{"compound": "HfO2:Ba,Nb (6.25 and 12.5 cat%, respectively) in the monoclinic P21/c phase", "system": "zero stress, one Hf26Nb4Ba2O64 special quasirandom structure (SQS)", "method": "r²SCAN+rVV10", "effective number of nearest neighbors of Nb": 6.2, "mean bond length at Nb sites [Å]": 2.029, "effective number of nearest neighbors of Hf": 6.6, "mean bond length at Hf sites [Å]": 2.126, "effective number of nearest neighbors of Ba": 6.7, "mean bond length at Ba sites [Å]": 2.492}
{"compound": "amorphous In-Ga oxide (In:Ga = 1:2)", "system": "O atom (bonded to 3 Ga; 2.92 Å from the defect) at an O vacancy (charge +2; the missing O was bonded to 1 In and 2 Ga; nearest metals Ga at 2.4 Å, In at 2.5 Å, Ga at 2.5 Å, In at 3.1 Å and Ga at 3.6 Å)", "method": "r²SCAN", "remark": "not checked against measurements; a learned potential made the glass; includes a lasting rearrangement of the glass; without the cell's charged background, about 0.2 eV higher per unit of positive charge; with the core hole its sign may differ", "initial-state contribution to the O 1s binding energy shift from the average over O atoms in the defect-free film [eV]": -0.09, "ΔEB(O 1s, initial state) with respect to the same site in the defect-free cell [eV]": -0.16}
{"compound": "diamond-cubic Ge", "space_group": "Fd-3m", "system": "vacancy of Ge next to interstitial Li, net spin 2 μB at charge -1 and 1 μB at charge -2", "method": "HSE", "remark": "the spin is unsure; less sure for a partly filled level; depends on the cell's size", "configuration coordinate displacement ΔQ for the -1/-2 transition [amu^½ Å]": 1.32, "largest single-atom relaxation between charge states -1 and -2 [Å]": 0.07}
{"compound": "Mo (molybdenum)", "space_group": "Im-3m", "system": "B adatom on the (110) surface, (5 4 -1) vicinal without reconstruction, 11.5 Å wide terraces separated by steps running along [1-11], B–B spacing 8.1 Å parallel to the steps", "method": "r²SCAN+rVV10 on rescaled PBEsol geometries", "remark": "this method missed its lab check", "step-edge binding energy Eb (most favourable terrace site to most favourable step site, positive for attraction to the step) [eV]": 0.46, "change in step line energy upon B segregation from the terrace to the step edge [meV/Å]": -57, "log₁₀ of the step/terrace Boltzmann population ratio per site at 25 °C (lowest-energy site of each, dilute limit)": 7.8, "log₁₀ of the step/terrace Boltzmann population ratio per site at 200 °C (lowest-energy site of each, dilute limit)": 4.9, "log₁₀ of the step/terrace Boltzmann population ratio per site at 400 °C (lowest-energy site of each, dilute limit)": 3.5}
{"compound": "(101) surface of α-cristobalite SiO2 with OCH3 at a coverage of 4.9 nm⁻²", "system": "C atom (in CH3; bonded to 3 H, and to C of the surface) of reacted GaMe3 (split into C2H6Ga (on O) and C2H6 (with CH3 from the slab, with no bond to the surface)), surface coverage 0.61 nm⁻²", "method": "PBEsol ΔSCF on r²SCAN+rVV10 geometries", "remark": "not checked against measurements; other products may be lower", "chemical shift ΔEb of the C 1s core level relative to C with 3 H and one Ga as bonded neighbours in an isolated Ga(CH3)3 molecule [eV]": -0.32}
{"compound": "antiferrodistortive STO", "system": "Tc_Ti, charge +3, atom: O with 1 Tc at 1.86 Å, 1 Ti at 2.16 Å and 4 Sr at 2.75 to 2.90 Å, 1.9 Å from the defect", "method": "r²SCAN", "ground-state Bader charge of O [e]": -1.12, "change in O Bader charge relative to the perfect crystal [e]": 0.19}
{"compound": "diffusion of C along the Σ9 (221)[1-10] symmetric tilt grain boundary of fcc Cu", "method": "RPBE", "remark": "the same calculation in r2SCAN missed its lab check", "solute segregation energy from the preferred site in bulk copper (negative for binding) [eV]": -0.42}
{"compound": "amorphous ternary oxide containing indium and zinc in a mole ratio of 5 to 1", "system": "O atom (bonded to 2 In and 1 Zn; to 3 In and 1 Zn without the defect; 3.16 Å from the defect) at interstitial H (charge -1; as H on metal; nearest metals In at 1.8 Å, Zn at 1.9 Å, In at 2.8 Å, Zn at 2.9 Å and In at 2.9 Å)", "method": "LAK on r²SCAN geometries", "remark": "such values missed their lab check; a learned potential made the glass; usually not the lowest form at this charge", "C_Q(¹⁷O) [MHz]": 3.26}
{"compound": "hexagonal boron nitride", "system": "nearest-neighbor H_i–N_B pair, at the measured lattice, charge 0, spin 1/2, about Cs symmetry, nucleus: B with 3 N at 1.45 to 1.48 Å, 2.51 Å from the atom with the most spin, mean of 2 alike", "method": "r²SCAN on HSE06 geometries", "remark": "in a test radical the isotropic part was over 25% off the all-electron value", "isotropic ¹¹B hyperfine coupling constant [MHz]": 11.1, "¹¹B anisotropic hyperfine constant b (A∥ = a + 2b) [MHz]": 2.90}
{"compound": "initially bare GaAs(110), after adsorbing 17.7 F per nm²", "system": "removal of one surface atom as AsF3(g), 1.35 nm² cell", "method": "r²SCAN+rVV10", "remark": "not checked against measurements; a rebuilt layer, which a real surface needn't reach; an upper bound", "energy of removal at the most favourable site found, using surface ligands where any are needed [eV]": 1.33}
{"compound": "Pt(CH3)(CO)2* → Pt(CO)2* + CH3* on Pt(111)", "method": "harmonic transition-state theory on RPBE//rev-vdW-DF2", "remark": "the barrier may be too low, as DFT didn't follow the whole path; an earlier saddle may be higher", "lg(k_rev/s⁻¹) at 300 °C, site-normalised, unit coverages": 4.8}
{"compound": "V_O–N complex near the o-Hf0.5Zr0.5O2(100)/a-SiO2 interface", "system": "0.7 Å beyond interface 1, inside orthorhombic Hf0.5Zr0.5O2", "method": "TASK", "remark": "one site in one model; shallow levels aren't counted; the defect moves or rebonds away from this site; includes a wider rearrangement of the stack; a more oxidized form may be more stable; its depth differs with its charge", "most stable charge state for EF at the valence band maximum of orthorhombic Hf0.5Zr0.5O2 [e]": 5}
{"compound": "amorphous Ga-Zn oxide (Ga:Zn = 5:1)", "system": "O atom (neighbours Ga at 1.82 Å (which has 4 O), Ga at 1.85 Å (4 O), Zn at 2.05 Å (5 O)), defect-free, quenched sample 2, 1 eV broadening, energy scale calibrated to ZnO's measured peak", "method": "LAK with a full core hole on r²SCAN geometries", "remark": "not checked against measurements; a learned potential made the glass", "O K-edge σ_abs at peak 1 of 2 [Mb]": 1.37, "maximum cross-section σ_max of O K-edge absorption peak 2 of 2 [Mb]": 0.40}
{"compound": "amorphous In-Ga-Zn-O (In:Ga:Zn = 3:2:1)", "system": "O atom (bonded to 2 In and 1 Ga; 1.83 Å from the defect) at interstitial H (charge -1; as a hydroxyl; nearest metals In at 2.4 Å, Zn at 2.4 Å, In at 2.5 Å, Ga at 2.6 Å and In at 3.1 Å)", "method": "r²SCAN", "remark": "such values missed their lab check; a learned potential made the glass; metals trap two of the electrons, and in HSE06 such forms are almost never as stable as charge +1", "C_Q(¹⁷O) [MHz]": 4.99, "EFG asymmetry parameter η": 0.48}
{"compound": "N on O's site near the interface of monoclinic HfO2(001) on amorphous SiO2", "system": "0.5 Å from interface 2 on the monoclinic HfO2 side, 2 Hf + 1 Si neighbours", "method": "r²SCAN", "remark": "one site in one model; a metastable level in HSE06; involves a charge at which the stack's own anions bond to each other; the same calculation in HSE06 missed its lab check", "+2/0 transition energy with respect to the valence-band top of monoclinic HfO2 [eV]": 0.20}
{"compound": "MoP (molybdenum phosphide)", "space_group": "P-6m2", "system": "WC structure, under uniaxial tensile stress along [0001]", "method": "r²SCAN", "elastic strain energy per atom under a tensile strain of 15% [meV/atom]": 301.3}
{"compound": "wurtzite gallium nitride", "space_group": "P63mc", "system": "nearest-neighbor V_N–Cd_Ga pair, charge +1, spin 1/2, about Cs symmetry, nucleus: Ga with 3 N at 1.89 Å, 3.24 Å from the atom with the most spin", "method": "r²SCAN on HSE06 geometries", "remark": "this charge is never the stable one", "⁶⁹Ga quadrupole coupling constant [MHz]": 88.5, "Voronoi atomic spin population ρ [electrons]": 0.102}
{"compound": "bare MgO(100)", "system": "Sn atom (bonded to 4 N, and to O of the surface) of intact adsorbed Sn(NMe2)4, coverage 0.71 per nm²", "method": "PBEsol ΔSCF on r²SCAN+rVV10 geometries", "remark": "not checked against measurements", "Sn 3d5/2 CLS relative to Sn with 4 N neighbors in gaseous Sn(N(CH3)2)4 [eV]": -0.57}
{"compound": "hydroxylated monoclinic ZrO2(-111) surface (4.5 bridging OH/nm²)", "system": "Zr atom (in C4H12N2Zr; bonded to 2 N, and to 4 O of the surface) of the adsorbed product of the step O-H* + O-Zr(NMe2)3* → (O)2Zr(NMe2)2* + HNMe2 (earlier: Zr(NMe2)4 binds at O-H and loses NMe2 as HNMe2), surface coverage 0.75 nm⁻²", "method": "r²SCAN ΔSCF on r²SCAN+rVV10 geometries", "remark": "its lab check passed, but had no case like this; the product may have lower forms; less sure for a transition metal in a compound", "ΔEB(Zr 3d5/2) relative to the substrate line [eV]": -0.94, "Zr 3d5/2 core-level shift excluding final-state screening, relative to the same line of the substrate [eV]": -0.99, "final-state contribution to the Zr 3d5/2 core-level shift relative to the substrate peak [eV]": 0.05}
{"compound": "one Mn adatom on the Ir(111) surface biaxially compressed by 3%", "method": "GGA-PBEsol", "remark": "the same calculation in r2SCAN+rVV10 missed its lab check on metal adatoms", "energy change on adsorbing an isolated atom on the surface (negative if bound) [eV]": -4.029}
{"compound": "clean NiSi(010) slab (Miller indices referred to the Pnma cell with b shortest)", "system": "Hf atom (bonded to 4 N) of intact adsorbed Hf(NEtMe)4, surface coverage 0.44 nm⁻²", "method": "r²SCAN ΔSCF on r²SCAN+rVV10 geometries", "remark": "its lab check passed, but had no case like this; the thin slab distorts; the surface is metastable, as it has a lower form; its calibration, in a metal, may not carry over; less sure for a transition metal in a compound", "Hf 4f7/2 BE (vs. EF, one-point calibration to experiment) [eV]": 16.41}
{"compound": "amorphous In-Ga-Zn-O (In:Ga:Zn = 1:3:2)", "system": "O atom (of a hydroxyl; neighbours Zn at 2.07 Å (which has 4 O), In at 2.12 Å (5 O); H at 0.974 Å; 0.97 Å from the defect) at interstitial H (charge +1; as a hydroxyl; nearest metals Zn at 2.4 Å, Zn at 2.5 Å, In at 2.6 Å, Ga at 2.6 Å and In at 2.7 Å), broadened by 1 eV, energy scale aligned to the experimental peak of ZnO", "method": "r²SCAN with a full core hole", "remark": "such values missed their lab check; a learned potential made the glass", "oxygen K-edge XAS onset (0.25 Mb cross-section threshold) [eV]": 533.40, "centre of gravity of the oxygen K-edge X-ray absorption spectrum over 528–548 eV [eV]": 538.88, "1st peak energy in O K-XANES (of 2 peaks) [eV]": 536.6, "O K-edge photoabsorption peak location (no. 2 of 2) [eV]": 538.8}
{"compound": "gaseous NHMe", "system": "name: methylaminyl radical", "method": "binary-encounter-Bethe (BEB) theory on G0W0 levels//ωB97X-D3(BJ)", "remark": "this method missed its lab check", "σ_max (total electron-impact ionization) [Å²]": 5.43}
{"compound": "Sb on Si's site near the interface of pseudomorphic Si0.75Ge0.25 on Si(001)", "system": "2.1 Å into the Si0.75Ge0.25 from interface 1, at a site bonded to 4 Si, Fermi level at the VBM of Si0.75Ge0.25, against rhombohedral Sb and Si", "method": "r²SCAN", "remark": "one site in one model; not checked against measurements", "E_f (q = +1) [eV]": 0.60}